DFT results

According to optPBE-vdW, a neutral Cr-site vacancy ($\mathrm{V_{Cr}}$) in CrCu$_{7}$ (Fm$\bar{3}$m, #225) (32-atom cell, Cu-rich) has a formation energy E$_{f}$ of 1.1 eV.
According to r2SCAN meta-GGA, a neutral interstitial Li atom ($\mathrm{Li_{i}}$) in ordered In$_{0.25}$Al$_{0.75}$Sb (I$\bar{4}$2m, #121) (32-atom cell, from the pure elements) has a formation energy E$_{f}$ of 0.4 eV.
At the r2SCAN meta-GGA level, a neutral Ge-site vacancy ($\mathrm{V_{Ge}}$) (site 1 of 2) in ordered Sn$_{0.5}$Ge$_{0.2}$Si$_{0.3}$ (Imm2, #44) (30-atom cell, from the pure elements) shows a formation energy E$_{f}$ of 0.6 eV.
At the DFT (PBEsol) level, a neutral Pd-site vacancy ($\mathrm{V_{Pd}}$) (next to 6 Pd and 8 Sc) in MgPd$_{3}$Sc$_{2}$ (P4/mmm, #123) (24-atom cell, from the pure elements) shows a formation energy E$_{f}$ of 2.2 eV.
At the DFT (PBEsol) level, a neutral Pd self-interstitial ($\mathrm{Pd_{i}}$) in AuBa$_{2}$Pd$_{3}$Sn$_{4}$ (P$\bar{4}$m2, #115) (30-atom cell, from the pure elements) shows a formation energy E$_{f}$ of 0.3 eV.
At the WC level, a neutral Cs-site vacancy ($\mathrm{V_{Cs}}$) in Bi$_{2}$Cs$_{2}$MgSr (P$\bar{4}$m2, #115) (24-atom cell, from the pure elements) (remark: doubtful: it includes the strain energy of another functional's geometry) shows a formation energy E$_{f}$ of 2.5 eV.
According to HSE06 hybrid DFT, a neutral Pb antisite on the Ti site ($\mathrm{Pb_{Ti}}$) in O$_{9}$Pb$_{3}$SnTi$_{2}$ (Pmm2, #25) (30-atom cell, from the pure elements) (remark: doubtful: it includes the strain energy of another functional's geometry) has a formation energy E$_{f}$ of 8.2 eV.
According to MS-B86bl, a neutral Rh-site vacancy ($\mathrm{V_{Rh}}$) in Al$_{2}$CoRh (Fm$\bar{3}$m, #225) (32-atom cell, from the pure elements) has a formation energy E$_{f}$ of 2.6 eV.
At the DFT-LDA level, a neutral interstitial Cu atom ($\mathrm{Cu_{i}}$) in Al$_{4}$AsIn$_{3}$Sb$_{6}$ (R3m, #160) (42-atom cell, from the pure elements) (remark: doubtful: it includes the strain energy of another functional's geometry) shows a formation energy E$_{f}$ of 1.4 eV.
According to DFT (PBEsol), a neutral Rh antisite on the Cu site ($\mathrm{Rh_{Cu}}$) (4-fold site) in Cu$_{3}$Rh$_{3}$S$_{8}$ (R$\bar{3}$m, #166) (28-atom cell, from the pure elements) has a formation energy E$_{f}$ of -0.3 eV.
At the rev-vdW-DF2 level, a neutral S-site vacancy ($\mathrm{V_{S}}$) (next to 1 Pt and 2 Sn) in Pt$_{3}$S$_{3}$Se$_{5}$Sn (Pm, #6) (24-atom cell, from the pure elements) (remark: doubtful: it includes the strain energy of another functional's geometry) shows a formation energy E$_{f}$ of 1.8 eV.
At the r²SCAN+D4 level, a neutral interstitial F atom ($\mathrm{F_{i}}$) in CdMg$_{6}$O$_{8}$Zn (C2/m, #12) (32-atom cell, from the pure elements) shows a formation energy E$_{f}$ of 0.5 eV.
At the r²SCAN+D3(BJ)+SOC level, a neutral In antisite on the Te site ($\mathrm{In_{Te}}$) in AgIn$_{3}$Sb$_{2}$Te$_{2}$ (P$\bar{4}$m2, #115) (32-atom cell, from the pure elements) (remark: doubtful: it includes the strain energy of another functional's geometry) shows a formation energy E$_{f}$ of 2.0 eV.
At the AM05 level, a neutral Ca-site vacancy ($\mathrm{V_{Ca}}$) in CaLa$_{2}$Zn (P4/mmm, #123) (32-atom cell, from the pure elements) (remark: doubtful: it includes the strain energy of another functional's geometry) shows a formation energy E$_{f}$ of 1.8 eV.
At the WC level, a neutral Hg vacancy in Ba2HgPSb (P-1) (30-atom cell, from the pure elements) (remark: doubtful: it includes the strain energy of another functional's geometry) shows a formation energy E$_{f}$ of 1.6 eV.
According to PET-OMAD-S (machine-learned potential), a neutral Bi antisite on the Ag site ($\mathrm{Bi_{Ag}}$) (site 2 of 3) in Ag$_{4}$Ba$_{2}$BiSn$_{3}$ (P$\bar{4}$m2, #115) (30-atom cell, from the pure elements) has a formation energy E$_{f}$ of 0.1 eV.
According to PET-OMAD-S+D3(BJ) (machine-learned potential), a neutral Zn-site vacancy ($\mathrm{V_{Zn}}$) (site 3 of 5) in HgS$_{6}$Zn$_{5}$ (P3m1, #156) (36-atom cell, from the pure elements) has a formation energy E$_{f}$ of 4.0 eV.
At the r2SCAN meta-GGA level, a neutral Cu vacancy (3-fold site) in Sr3Cu4As4 (P-3m1) (33-atom cell, from the pure elements) shows a formation energy E$_{f}$ of 0.6 eV.
According to MS2, a neutral O-site vacancy ($\mathrm{V_{O}}$) (next to 2 B) in stillwellite-type BO$_{5}$PSr (24-atom cell, from the pure elements) (remark: doubtful: it includes the strain energy of another functional's geometry) has a formation energy E$_{f}$ of 6.3 eV.
According to r2SCAN meta-GGA, a neutral Al-site vacancy ($\mathrm{V_{Al}}$) in AlB$_{8}$Mg$_{3}$ (P6/mmm, #191) (48-atom cell, from the pure elements) has a formation energy E$_{f}$ of 2.2 eV.
According to r2SCAN meta-GGA, a neutral Mo antisite on the Ti site ($\mathrm{Mo_{Ti}}$) in HfMo$_{2}$N$_{2}$Ti (Pm, #6) (24-atom cell, from the pure elements) has a formation energy E$_{f}$ of 2.1 eV.
At the DFT (PBEsol) level, a neutral interstitial O atom ($\mathrm{O_{i}}$) in As$_{2}$Ga$_{6}$PSb$_{3}$ (P3m1, #156) (48-atom cell, from the pure elements) shows a formation energy E$_{f}$ of -1.3 eV.
At the SevenNet-0 (machine-learned potential) level, a neutral Al-on-Ge antisite in Zr3CuAl3Ge2 (P-62m) (27-atom cell, from the pure elements) shows a formation energy E$_{f}$ of 0.5 eV.
According to r2SCAN meta-GGA, a neutral W-site vacancy ($\mathrm{V_{W}}$) in ordered W$_{0.5}$Mo$_{0.5}$Al (P4mm, #99) (32-atom cell, from the pure elements) has a formation energy E$_{f}$ of 2.7 eV.